## BaCaZnSb2 (No. 36), Te_Sb (8-fold site), 1/12 substitution
r²SCAN results
theoretical maximum gap around the Fermi energy: 0.338 eV
theoretical energy of the lowest unoccupied state relative to the highest occupied state: 0.000 eV